According to DFT-PBE, monoclinic ZrTiMoSi6 (P2) has an electronic DOS in a window of about ±0.2 eV centered on the Fermi energy of 0.268 states/eV per atom.
At the r²SCAN+rVV10 level, hexagonal ThPtPb (P-62m) shows an electronic DOS in a window of about ±0.2 eV centered on the Fermi energy of 0.534 states/eV per atom.
According to DFT (r2SCAN), tetragonal AuZnH2 (P4/mmm) has an electronic DOS in a window of about ±0.2 eV centered on the Fermi energy of 0.129 states/eV per atom.
According to DFT (LDA), monoclinic Ni3Sn2Bi2 (Cm) (external pressure of 9 GPa) has an electronic DOS in a window of about ±0.2 eV centered on the Fermi energy of 0.396 states/eV per atom.